SnSi4 in Cm, no. 8, neutral Sn vacancy (site 1 of 2), supercell of 30 atoms by vdW-DF-C09 (remark: doubtful: the moment doesn't fit the electron count, so bands are partly filled on this k-mesh) → net spin magnetic moment per cell 0.555 Bohr magnetons, largest on-site spin moment 0.242 Bohr magnetons